Computed values

W2TiMoTe8 [P3m1] by rVV10 => electronic density of states near the Fermi level (within about 0.4 eV) 0.313 states/eV per atom
LaPd$_{8}$In$_{2}$ [P$\bar{1}$], Au-on-Pd substitution (AuPd) (site 4 of 4), 1 in every 24 substituted by r²SCAN => electronic density of states near the Fermi level (within about 0.4 eV) 0.394 states/eV per atom
Ni$_{2}$In$_{3}$ [P$\bar{3}$m1], Ir-on-In substitution (IrIn) (6-fold site), 1 in every 18 substituted by GGA-PBEsol => electronic density of states near the Fermi level (within about 0.4 eV) 0.491 states/eV per atom
ScHf$_{5}$N$_{5}$ [P$\bar{1}$] by GGA-PBEsol => electronic density of states near the Fermi level (within about 0.4 eV) 0.317 states/eV per atom
BaAg$_{2}$Bi$_{2}$ [Cmme], In-on-Bi substitution (InBi) (5-fold site), 1 in every 12 substituted by vdW-DF-C09 (remark: doubtful) => electronic density of states near the Fermi level (within about 0.4 eV) 0.327 states/eV per atom
Sc$_{2}$Ni$_{3}$Sn$_{2}$ [R3m] by LDA => electronic density of states near the Fermi level (within about 0.4 eV) 0.683 states/eV per atom
Ba$_{3}$CaRu$_{2}$O$_{9}$ [P$\bar{3}$m1] by GGA-PBEsol => electronic density of states near the Fermi level (within about 0.4 eV) 0.585 states/eV per atom
Sc$_{2}$Hf$_{3}$NbN$_{6}$ [C2/m] by r²SCAN => electronic density of states near the Fermi level (within about 0.4 eV) 0.247 states/eV per atom
C15 TaV$_{2}$ [Fd$\bar{3}$m], Mn-on-vanadium substitution ($\mathrm{Mn_{V}}$), 1 in every 16 substituted by AM05 => electronic density of states near the Fermi level (within about 0.4 eV) 1.197 states/eV per atom
Y$_{3}$Fe$_{2}$B$_{2}$N$_{3}$ [I4/mmm], neutral B vacancy (VB), calculated in a cell of 50 atoms by r²SCAN => electronic density of states near the Fermi level (within about 0.4 eV) 0.241 states/eV per atom, spin polarization around the Fermi energy 0.26 %, net spin magnetic moment per cell 17.41 Bohr magnetons, largest local magnetic moment (spin contribution) 2.259 Bohr magnetons
GeIn$_{2}$Te$_{4}$ [C2/m] by rev-vdW-DF2 => electronic density of states near the Fermi level (within about 0.4 eV) 0.377 states/eV per atom
Cu3FeSe4 [P-43m], Cr substituting for Fe, 1 in 4 by r²SCAN => electronic density of states near the Fermi level (within about 0.4 eV) 0.461 states/eV per atom, spin polarization around the Fermi energy 62.91 %, net spin magnetic moment per cell 10.03 Bohr magnetons, largest local magnetic moment (spin contribution) 3.161 Bohr magnetons
Zr6GaBi2 [P-62m] by MS1 => electronic density of states near the Fermi level (within about 0.4 eV) 0.462 states/eV per atom
Zr$_{3}$Zn$_{3}$N [Fd$\bar{3}$m] by LDA => electronic density of states near the Fermi level (within about 0.4 eV) 0.668 states/eV per atom
Ti$_{2}$V$_{3}$Fe [R$\bar{3}$m] by GGA-PBEsol => electronic density of states near the Fermi level (within about 0.4 eV) 1.095 states/eV per atom
D024 TiPd$_{3}$ [P6$_{3}$/mmc], Sb-on-Pd substitution (SbPd) (site 2 of 2), 1 in every 36 substituted by LDA => electronic density of states near the Fermi level (within about 0.4 eV) 0.747 states/eV per atom
6R-TaSe2 [R3m], N substituting for Se (site 3 of 4), 1 in 16 by r²SCAN => electronic density of states near the Fermi level (within about 0.4 eV) 0.522 states/eV per atom
Ba3LaTa2O9 [P-3m1] by r²SCAN+rVV10 => electronic density of states near the Fermi level (within about 0.4 eV) 0.213 states/eV per atom
V$_{2}$CrMn [P4/mmm] by LDA => electronic density of states near the Fermi level (within about 0.4 eV) 0.655 states/eV per atom
Nb$_{14}$WFe [P4/mmm], neutral Nb vacancy (VNb) (site 5 of 5), calculated in a cell of 32 atoms by r²SCAN => electronic density of states near the Fermi level (within about 0.4 eV) 1.052 states/eV per atom, spin polarization around the Fermi energy -3.11 %, net spin magnetic moment per cell 2.102 Bohr magnetons, largest local magnetic moment (spin contribution) 2.699 Bohr magnetons
CuGaGe$_{3}$ [P3$_{1}$21] by GGA-PBEsol => electronic density of states near the Fermi level (within about 0.4 eV) 0.387 states/eV per atom
La5As4Bi [I4/mmm] by TASK => electronic density of states near the Fermi level (within about 0.4 eV) 0.039 states/eV per atom
Pt$_{3}$CuAl$_{2}$ [P4/mmm], neutral Cu-on-Al antisite (CuAl), calculated in a cell of 24 atoms by MS-PBEl => electronic density of states near the Fermi level (within about 0.4 eV) 0.278 states/eV per atom
BaMnAl$_{3}$ [Pm$\bar{3}$m], Ca-on-Ba substitution (CaBa), 1 in every 8 substituted by LDA => electronic density of states near the Fermi level (within about 0.4 eV) 0.428 states/eV per atom